Computed values

We ran r²SCAN0 on NaAuS (Cmcm) and found that its calculated E_g is 3.90 eV.
When In3AlP3Sb (R3m) is calculated with HISS, the average volume per atom is 25.9 A^3/atom.
We ran GGA-PBEsol on Cu2CdSnSTe3 (Cm) (at 1.5 GPa) and found that its average volume per atom is 26.3 A^3/atom.
When stannite-type AZTS (+0.5% (001) biaxial strain) is calculated with GGA-PBEsol (remark: without LO-TO splitting), the highest optical phonon frequency at Γ is 327 1/cm.
We ran r²SCAN on TaVCrRu (#99) and found that its D_calc is 11.44 g/cm³, its mean nearest-neighbor separation is 2.590 angstrom, its unit-cell parameter a is 3.028 angstrom, its c is 6.093 angstrom and its average V-site bond length (14 nearest neighbors) is 2.779 angstrom.
When Y2OSeF2 (R-3m) is calculated with evGW@r²SCAN, the calculated direct band gap is 4.810 eV.
When Ce3GaN (#221) is calculated with HSE (remark: doubtful), the average volume per atom is 24.8 A^3/atom.
When ordered Cs0.5K0.5LiTe (#99) is calculated with HSEsol, the calculated E_g is 2.95 eV.
We ran GGA-PBEsol on V2Rh3 (#71) (pressure: 8 GPa) (remark: without LO-TO splitting) and found that its highest optical phonon frequency at Γ is 275 1/cm.
We ran DFT-LDA on GeSi7 (P-4m2) (+4.5% biaxial strain in the (001) plane, other dimensions held) and found that its strain-induced change in total energy is 50.27 meV per atom and its mean in-plane stress σ_∥ (positive = tensile) is 8.126 GPa.
We ran AM05 on Pb7Sn3 (C2/m) and found that its mean density of states in a window of roughly ±0.2 eV centred on E_F is 0.495 states/eV per atom.
We ran HSE on TiWSSe3 (P3m1) and found that its calculated E_g is 0.00 eV.
When Ti4B2PSe (P-6m2) is calculated with MACE-MPA-0 (machine-learned potential), the E_f is -0.85 eV atom⁻¹.
When ThCr2Si2-type LaCo2P2 (#139) (pressure: 6 GPa) is calculated with GGA-PBEsol, the average volume per atom is 14.7 A^3/atom.
We ran DFT-LDA on Zn3HgW2O8 (P1) and found that its directional harmonic mean hole mass ⟨1/m_h*⟩⁻¹ is 0.418 m_e.
When ZrAuCu (P-6m2) is calculated with r²SCAN, the resistivity ρ at 300 K is 31.4 μΩ-cm.
When MgPb4Se3S2 (#71) is calculated with GGA-PBEsol, the incompressibility is 57 GPa.
When YBO2S (Cmc21) is calculated with GGA-PBEsol, the static k value is 9.8.
We ran TASK on NaAgF2 (#194) and found that its calculated direct band gap is 3.364 eV.
When YNi6P4 (#187) is calculated with GGA-PBEsol, the lowest optical phonon frequency at Γ (imaginary shown as negative) is 105.8 1/cm, the basal-plane resistivity due to electron-phonon scattering at 300 K is 37.57 μΩ-cm, the c-axis ρ_e-ph at 300 K is 20.59 μΩ-cm, the total EPC strength λ is 0.271 and the electronic mean free path ℓ at 300 K is 6.216 nm.
When cristobalite-type aluminium orthophosphate (#82) is calculated with HSE, the calculated direct band gap is 7.528 eV.
When TaRh2B4 (#71) (-1.5% uniaxial deformation along [001]) is calculated with r²SCAN, the calculated E_g is 0.00 eV.
When InB4NAs4 (#160) is calculated with GGA-PBEsol, the incompressibility is 132 GPa.
When Li2AlO2F (#164) is calculated with PET-OMAD-S (machine-learned potential), the incompressibility is 120 GPa.